{"compound": "low-density a-InGaZnO4 (ρ = 4.75 g/cm³)", "system": "O atom (bonded to 3 In and 1 Zn at 2.09 to 2.23 Å), defect-free, quenched sample 5", "method": "HSE06 on r2SCAN geometries", "remark": "such values missed their lab check; a learned potential made the glass; the sign means little, as η is near 1", "C_Q(¹⁷O) [MHz]": 2.13}
{"compound": "Ru (0001), bare", "system": "reaction acetone → C3H5O* + H* (by C-H scission), 1.01 nm² cell", "method": "RPBE//r2SCAN+rVV10", "remark": "not checked against measurements", "adsorbed-product state energy with respect to the isolated reactants (with annealing of the surface) [eV]": -0.17}
{"compound": "wurtzite AlN alloyed with Sc at 33.3% of the cation sites", "system": "(0001) film at 0% biaxial strain, one quasi-random Al32Sc16N48 cell, single domain", "method": "r²SCAN", "remark": "not checked against measurements", "elastic stiffness C11 [GPa]": 313, "elastic stiffness C12 [GPa]": 148, "elastic stiffness C13 [GPa]": 132, "elastic stiffness C33 [GPa]": 213, "elastic stiffness C44 [GPa]": 103}
{"compound": "otherwise H-terminated Si(110)", "system": "band of the Si-H stretch of SiH3 bonded to Si (one mode per cell) at the reacting site before the step SiH3* → SiH* + H2(g) (at two bonded surface atoms (Si-SiH3 and Si-H)), 1.3 nm² cell", "method": "rev-vdW-DF2", "remark": "not checked against measurements", "infrared intensity per cell for polarization perpendicular to the surface [km/mol]": 0.1}
{"compound": "two-atom system of uncharged Ge and Ag in free space", "system": "lowest electronic state found, spin-unrestricted", "method": "scalar-relativistic CCSD(T)", "remark": "unlike r2SCAN's", "twice the total spin projection (2S_z) at 1.5 Å": 1}
{"compound": "gas-phase reaction Hf(CH3O)3Cp + HOSiH2OSiH2OH → Hf(OSiH2OSiH2OH)(CH3O)2Cp + CH3OH", "system": "second reactant: a molecular model of a pair of neighbouring silanols; surface modeled: silica", "method": "ωB97M-V//ωB97X-D3(BJ)", "remark": "not checked against measurements; the new group bends back onto the metal, which a surface may not allow", "enthalpy of reaction at 298 K [kJ mol⁻¹]": -47.6, "free enthalpy of reaction Δ_rG at 100 °C and 1 bar [kJ mol⁻¹]": -22.5, "free enthalpy of reaction Δ_rG at 200 °C and 1 bar [kJ mol⁻¹]": -16.7, "free enthalpy of reaction Δ_rG at 300 °C and 1 bar [kJ mol⁻¹]": -11.1, "free enthalpy of reaction Δ_rG at 400 °C and 1 bar [kJ mol⁻¹]": -5.6}
{"compound": "bond cleavage in isolated Rh(SiH3)(CO)2⁻ giving Rh(CO)2 + SiH3⁻", "method": "ωB97M-V//ωB97X-D3(BJ)", "remark": "not checked against measurements", "dissociation energy at 0 K [eV]": 2.97}
{"compound": "(0001) surface of β-Si3N4 bearing 6.0 NH2 and 6.0 NH per square nanometer", "system": "band of the antisymmetric N-H stretch of weakly hydrogen-bonded NH2 bonded to Si (3 modes per cell) at the reacting site before the step N-H* + Si(nPr)Cl3 → N-Si(nPr)Cl2* + HCl, 1.5 nm² cell", "method": "rev-vdW-DF2", "average interatomic distance in the bonds that stretch [Å]": 1.021}